Calculated properties

forsterite (Mg2SiO4) by r²SCAN+rVV10 => polycrystalline shear modulus G 85.7 GPa, E_iso 212 GPa, aggregate Poisson's ratio 0.238, second-order elastic constant C11 210 GPa, second-order elastic constant C12 75.6 GPa, second-order elastic constant C13 72.1 GPa; vs observed: shear modulus = 79.8 GPa (α (olivine), polycrystal, 298 K, ultrasonic interferometry), Young's modulus = 201 GPa (orthorhombic, polycrystal, 293 K), Poisson's ratio = 0.24 (forsterite)